Simulation summary

c-diindium trioxide, Ir substituting for In, charge +3, spin 3/2, on the In site with 6 O at a mean 2.18 Å, about S6 symmetry, nucleus: In with 6 O at 2.09 to 2.38 Å, 3.4 Å from the atom with the most spin, mean of 6 alike / DFT-HSE06 (remark: the isotropic part lacks core polarization) / isotropic ¹¹⁵In hyperfine coupling a: -2.89 MHz / axial ¹¹⁵In hyperfine coupling b (A∥ = a + 2b): 2.82 MHz